Calculations on the (001) face of cubic sodium thioantimonate (Na₃SbS₄) [#217] (slab thickness = 17.8 Å) with HSE06@PBE yield an electron affinity of 3.79 eV.
Calculations on a sheet of Sb2OTe2 [C2/m] (2 layers) with PBE+D3(BJ) yield an electron affinity of 4.11 eV.
Calculations on a (10-10) thin film of cadmium selenide (CdSe) (thickness ≈ 11 Å) with r²SCAN yield an electron affinity of 4.35 eV.
Calculations on the monoclinic silver carbonate(001) surface (slab thickness = 4.9 Å) with HSE06@PBE yield an electron affinity of 3.96 eV.
With PBEsol+D3, we obtain for an ultrathin sheet of monoclinic BiSbTe₃ [#12] (2-layer-thick film) an electron affinity of 4.21 eV.
With PBEsol, we obtain for the (100) surface of Cd2ZnS3 [C2] (18.0 Å film) an electron affinity of 4.46 eV.
When MoS2 (P63/mmc) is measured, the electron affinity is 4 eV. Calculations on an ultrathin sheet of rhombohedral molybdenum disulfide (layer number N = 1) with PBEsol yield an electron affinity of 4.18 eV.
With r2SCAN+D3(BJ), we obtain for an ultrathin sheet of trigonal ordered In₀.₅Ga₀.₅Se [#164] (layer number N = 1) (remark: doubtful) an electron affinity of 4.28 eV.